Calculations on Hf2Nb2Zn (I4/mmm) with LDA (remark: doubtful: it includes the strain energy of another functional's geometry) yield a formation energy of -0.10 eV/atom.
With LDA, we obtain for Hf replacing Sr in SrWO4 (C2/c) (1 in 4) a computed widest gap near the Fermi level of 2.882 eV and a computed gap between filled and empty levels of 0.000 eV.
Calculations on GaAlS2Se (Cmc21) with MACE-MPA-0+D3(BJ) (machine-learned potential) yield a shear modulus (Hill average) of 18.19 GPa, a Young's modulus (Hill average) of 46.68 GPa, a highest zone-centre vibration of the computed cell of 459.5 cm⁻¹ and a Poisson's ratio (Hill average) of 0.283.
With HSE06, we obtain for MgScAu4Al2 (R-3m) a density of states within about 0.4 eV of the Fermi level of 0.310 states/eV per atom.
With r2SCAN+rVV10, we obtain for a BeCdO2(110) slab (I-42d) (6.5 Å film) an ionization energy of 6.02 eV.
Calculations on the (110) surface of Ru3B (Cmcm) (13.3 Å film) with HSE06 (remark: doubtful: it includes the strain energy of another functional's geometry) yield a surface energy of 3.69 J/m2.
Calculations on Ti4RuNi3Si4 (Pm) with r2SCAN yield a lattice constant a of 6.187 Å, a lattice constant b of 3.666 Å and a lattice constant c of 7.058 Å.
Calculations on a neutral As-on-Al antisite (site 1 of 2) in Ga6Al2AsSb7 (P3m1) (48-atom cell) with r2SCAN yield a mean outward shift of the defect site's first shell of neighbours of 0.111 Å and a largest shift of a host atom of 0.144 Å.